{"formula": "In2GaAl3Sb6", "sg": "Pm", "case": "neutral Ga-on-In antisite (site 1 of 2), 24-atom cell", "xc": "DFT (r2SCAN)", "average nearest-neighbor outward relaxation at the defect site [Å]": -0.114, "largest displacement of a host atom [Å]": 0.144}
{"formula": "orthorhombic ordered Si0.5Ge0.5", "sg": "#44", "case": "neutral Ge vacancy defect (Vac_Ge) (next to 3 Ge and 1 Si), 32-atom cell", "xc": "DFT (r2SCAN)", "average nearest-neighbor outward relaxation at the defect site [Å]": -0.143, "largest displacement of a host atom [Å]": 0.265}
{"formula": "monoclinic ordered In0.125Ga0.25Al0.625As", "sg": "#8", "case": "neutral Al vacancy defect (Vac_Al) (site 1 of 5), 32-atom cell", "xc": "DFT (r2SCAN)", "average nearest-neighbor outward relaxation at the defect site [Å]": -0.065, "largest displacement of a host atom [Å]": 0.188}
{"formula": "tetragonal FeMnAl2", "sg": "#123", "case": "neutral Al-on-Mn antisite (Al_Mn), 32-atom cell", "xc": "DFT (r2SCAN)", "remark": "doubtful", "average nearest-neighbor outward relaxation at the defect site [Å]": 0.054, "largest displacement of a host atom [Å]": 0.103}
{"formula": "Ga7AlP8", "sg": "Pm", "case": "neutral Ga vacancy (site 3 of 5), 32-atom cell", "xc": "DFT (r2SCAN)", "average nearest-neighbor outward relaxation at the defect site [Å]": -0.043, "largest displacement of a host atom [Å]": 0.067}
{"formula": "trigonal Zr3Ta3Al2C4", "sg": "#156", "case": "neutral Ta vacancy defect (Vac_Ta) (site 1 of 3), 36-atom cell", "xc": "DFT (PBEsol)", "average nearest-neighbor outward relaxation at the defect site [Å]": 0.091, "largest displacement of a host atom [Å]": 0.103}
{"formula": "tetragonal Pb2HfRuO6", "sg": "#87", "case": "neutral Pb vacancy defect (Vac_Pb), 30-atom cell", "xc": "DFT (r2SCAN)", "average nearest-neighbor outward relaxation at the defect site [Å]": 0.050, "largest displacement of a host atom [Å]": 0.168}
{"formula": "monoclinic ordered Cd0.5Zn0.5Se0.25Te0.75", "sg": "#6", "case": "neutral Cd-on-Zn antisite (Cd_Zn) (next to 1 Se and 3 Te), 32-atom cell", "xc": "DFT (r2SCAN)", "average nearest-neighbor outward relaxation at the defect site [Å]": 0.150, "largest displacement of a host atom [Å]": 0.158}